Zr5NbZn4 (space group P4/mmm) was studied in r2SCAN, where its Zr 4d contribution to N(E_F) in states per eV per Zr atom equals 0.77, its Nb 4d contribution to N(E_F) in states per eV per Nb atom equals 1.38 and its Zn 3d contribution to N(E_F) in states per eV per Zn atom equals 0.012.